First-principles data

* ZrNiCuIn (F-43m): r²SCAN real part of the dielectric function at 633 nm 2.2, Im(ε) at 633 nm 13